According to r²SCAN molecular dynamics, one impact of a neutral 25 eV Ar atom on Si(100)-(2×1), with one Cl on each dimer atom, after 3.4 exchanges per nm² of Cl for F (incident along the normal, aimed at a point 0.1 Å from the highest Si atom, on a line that passes 0.58 Å from F 1.5 Å above the top and 0.10 Å from Si at the top, slab at 0 K, at the moment of the greatest force on the projectile) (remark: one trajectory, not a mean) has a force acting on the projectile of 26.7 eV/Å, a distance from the impinging particle to its closest fluorine neighbor of 1.58 Å, a signed depth of the projectile from the uppermost host atom (positive downward) of -2.65 Å and an instantaneous projectile kinetic energy of 11.15 eV.

According to r²SCAN molecular dynamics, one impact of a neutral 75 eV Ar atom on clean Mo(110) surface (incident along the normal, aimed at a point 0.1 Å from the middle of the widest gap between the top atoms, on a line that passes 1.56 Å from Mo at the top and 1.72 Å from Mo at the top, slab at 0 K, at the moment of the greatest force on the projectile) (remark: one trajectory, not a mean) has a force acting on the projectile of 138.6 eV/Å, a distance from the impinging particle to its closest molybdenum neighbor of 1.31 Å, a signed depth of the projectile from the uppermost host atom (positive downward) of 1.05 Å and an instantaneous projectile kinetic energy of 11.26 eV.

At the r²SCAN molecular dynamics level, one impact of a neutral 50 eV Ar atom on α-quartz SiO$_{2}$(0001) with a geminal silanol density of 9.7 nm⁻² (incident along the normal, aimed at a point 0.1 Å from the highest Si atom, on a line that passes 1.36 Å from O at the top and 1.42 Å from O 0.2 Å below the top, slab at 0 K, at the moment of the greatest force on the projectile) (remark: one trajectory, not a mean) shows a force acting on the projectile of 68.5 eV/Å, a distance from the impinging particle to its closest silicon neighbor of 1.41 Å and a signed depth of the projectile from the uppermost host atom (positive downward) of -0.25 Å.

According to r²SCAN molecular dynamics, one impact of a neutral 50 eV Ar atom on free-standing single-layer hexagonal BN (incident at 75° from the normal, on a line that passes 1.94 Å from N at the top and 1.56 Å from B at the top, slab at 0 K, at the moment of the greatest force on the projectile) (remark: one trajectory, not a mean) has a force acting on the projectile of 7.9 eV/Å, a distance from the impinging particle to its closest boron neighbor of 2.18 Å, a signed depth of the projectile from the uppermost host atom (positive downward) of -1.91 Å and an instantaneous projectile kinetic energy of 45.53 eV.

According to r²SCAN molecular dynamics, one impact of a neutral 35 eV Ar atom on fluorinated monoclinic HfO2(-111), with 18.3 F per nm² (incident along the normal, aimed at a point 0.1 Å from the highest atom, which is F, on a line that passes 0.08 Å from F 1.8 Å above the top and 0.69 Å from Hf at the top, slab at 0 K, at the moment of the greatest force on the projectile) (remark: one trajectory, not a mean) has a force acting on the projectile of 41.7 eV/Å, a distance from the impinging particle to its closest fluorine neighbor of 1.43 Å and a signed depth of the projectile from the uppermost host atom (positive downward) of -2.83 Å.

At the r²SCAN molecular dynamics level, one impact of a neutral 25 eV He atom on clean W(100) surface (incident along the normal, on a line that passes 1.86 Å from W at the top and 1.91 Å from W at the top, slab at 0 K, at the moment of the greatest force on the projectile) (remark: one trajectory, not a mean) shows a force acting on the projectile of 80.8 eV/Å, a distance from the impinging particle to its closest tungsten neighbor of 1.04 Å, a signed depth of the projectile from the uppermost host atom (positive downward) of 6.99 Å and an instantaneous projectile kinetic energy of 1.27 eV.